Simulation summary

- tetragonal Ge3Si2C in I-4m2: DFT (LDA) Voigt–Reuss–Hill shear modulus 66.94 GPa, E_Hill 165.2 GPa, elastic stiffness constant C11 192.0 GPa, elastic stiffness constant C12 46.92 GPa, elastic stiffness constant C13 68.21 GPa, elastic stiffness constant C33 180.5 GPa
- cubic InLiRbCsCl6 in F-43m: PET-MAD-S 1.6 (machine-learned potential) Voigt–Reuss–Hill shear modulus 14.53 GPa, E_Hill 36.45 GPa, elastic stiffness constant C11 39.46 GPa, elastic stiffness constant C12 17.29 GPa, elastic stiffness constant C44 17.42 GPa
- monoclinic ScLuSi2O7 in C2: DFT (PBEsol) Voigt–Reuss–Hill shear modulus 68.05 GPa, E_Hill 178.4 GPa, Poisson's ratio from the Hill-averaged bulk and shear moduli 0.311, vL (polycrystal) 7.103 km s⁻¹, polycrystalline shear wave velocity 3.723 km s⁻¹
- monoclinic ZnCoO2 in Cm: MACE-MPA-0 (machine-learned potential) Voigt–Reuss–Hill shear modulus 41.86 GPa, E_Hill 113.5 GPa
- wurtzite gallium monoarsenide in P63mc: GFN1-xTB (tight binding) Voigt–Reuss–Hill shear modulus 30.10 GPa, E_Hill 76.55 GPa, energy difference ΔE with respect to the zincblende phase 4.44 meV/atom, Poisson's ratio from the Hill-averaged bulk and shear moduli 0.271, HV (empirical estimate) 4.546 GPa, vL (polycrystal) 4.385 km s⁻¹ [experiment: GaAs (F-43m): Young's modulus = 117 GPa, Poisson's ratio = 0.24, Knoop hardness = 750 kgf/mm² (50 g load), longitudinal speed of sound = 5150 m/s; GaAs (phase not stated): shear modulus = 46.6 GPa (isotropic average)]
- orthorhombic TaAg3Se2Te2 in Cmm2: PET-OMat-S (machine-learned potential) Voigt–Reuss–Hill shear modulus 9.19 GPa, E_Hill 23.69 GPa, Poisson's ratio from the Hill-averaged bulk and shear moduli 0.288, vL (polycrystal) 2.289 km s⁻¹, polycrystalline shear wave velocity 1.248 km s⁻¹, Debye temperature derived from elastic moduli 130.2 K
- Sr2ZrSnO6 in Pmm2: rigid-ion Morse (force field) (remark: doubtful) Voigt–Reuss–Hill shear modulus 97.40 GPa, E_Hill 244.9 GPa, Poisson's ratio from the Hill-averaged bulk and shear moduli 0.257, vL (polycrystal) 7.216 km s⁻¹, polycrystalline shear wave velocity 4.125 km s⁻¹, Debye temperature derived from elastic moduli 566.7 K
- cubic CaC6 in Pm-3m: MACE-MPA-0 (machine-learned potential) Voigt–Reuss–Hill shear modulus 23.39 GPa, E_Hill 68.20 GPa, elastic stiffness constant C11 383.9 GPa, elastic stiffness constant C12 214.1 GPa, elastic stiffness constant C44 5.85 GPa, Poisson's ratio from the Hill-averaged bulk and shear moduli 0.458